DFT results

Formula & Case & Functional & Remark & Result \\
\hline
α-AlF3(01-12) at its sixfold site & reaction Al(CF3COO)3* → Al vacancy + Al(CF3COO)3(g) at a top Al atom (originally bonded to 6 F), 1.92 nm² cell & r²SCAN+rVV10 & not checked against measurements; a state may be metastable & desorption energy of the volatile etch product 6.03 eV \\
nitrided SiO$_{2}$ on the (11$\bar{2}$0) face of 4H-SiC & C atom (bonded to 1 C at 1.65 Å and 3 Si at 1.91 to 1.95 Å; bonded to the added C; 5.5 Å into the 4H-SiC from the interface) at C on Si's site (charge 0; 6.8 Å into the 4H-SiC from the interface) in a stack & r²SCAN ΔSCF on HSE06 geometries & atoms' shifts narrowly missed their lab check; one small model of the interface & change in the same atom's C 1s binding energy on introducing the defect 0.65 eV \\
gas-phase formation of Ga(CH$_{3}$O)$_{2}$(CH$_{3}$) and CH$_{4}$ from Ga(CH$_{3}$O)(CH$_{3}$)$_{2}$ and CH$_{3}$OH by protonolysis & - & PBE0-D3(BJ)//ωB97X-D3(BJ) & - & heat of reaction ΔH at 298 K -68.1 kJ/mol \\
KNbO$_{3}$ with the perovskite structure & biaxially strained (110) film, ε = 0%, space group R3m, pseudo-cubic frame with a ≤ b & LDA & the same calculation in r2SCAN+rVV10 missed its lab check; the cell is polar, so this may be a frozen ferroelectric's response; one mode may be slightly unstable; r2SCAN+rVV10 missed a lab check of how strain shifts anatase's soft mode & soft TO mode frequency for E ∥ a 160 cm^-1; soft-mode frequency along the b axis 160 cm^-1; wavenumber of the soft transverse optical phonon polarised along c 159 cm^-1; a-axis soft-mode contribution normalized to the a-axis ionic dielectric constant 0.72; relative contribution of the soft mode to the lattice dielectric constant along b 0.72; relative contribution of the soft mode to the lattice dielectric constant along c 0.74 \\
Si & substitutional cadmium, net magnetization 2 μB (q = 0), 1 μB (q = -1) & HSE06 & the spin is unsure & ΔQ (0/-1) 1.63 amu^½ Å; largest shift in atomic position between the relaxed 0 and -1 charge states 0.09 Å \\
surface reaction CHCHCHCHCCH(ads) + O(ads) → CHCCHCHCCH(ads) + OH(ads) on W(110) & - & rev-vdW-DF2 & this method missed its lab check & activation barrier with respect to the separately adsorbed reactants 1.71 eV \\
SiH$_{3}$Cl* → SiH$_{3}$* + Cl* on Si-terminated C54-TiSi$_{2}$(111) with preadsorbed CH$_{3}$CH(CH$_{3}$)O at 4.4 nm⁻² & periodic surface cell of 1.36 square nanometres & r²SCAN+rVV10//rev-vdW-DF2 & the same calculation in rev-vdW-DF2 missed its lab check on clean surfaces' barriers; the surface itself rearranges; the layer rearranges into a lower form than its reference; an adsorbed state may be short-lived; the layer has a lower arrangement that the search missed; the saddle has no imaginary mode on a rigid slab; counts from the reactant's rearranged layer; the top may be too high, as its layer is in a higher form than the reactant's; the search may have missed a lower arrangement of the layer; further bonds break past the saddle & barrier height from the adsorbed reactant to the transition state 0.87 eV \\
bare amorphous HfO2 & Hf atom (in Cl3Hf; bonded to 3 Cl, and to 2 O of the surface) of reacted HfCl4 (split into Cl3Hf (on Hf and O) and Cl (on Hf)), coverage 0.84 per nm² & HSE06 ΔSCF on r²SCAN+rVV10 geometries & its lab check passed, but had no case like this; one small patch, and a learned potential made the glass; other products may be lower; less sure for a transition metal in a compound & XPS chemical shift of Hf 4f7/2 from the substrate component 0.58 eV \\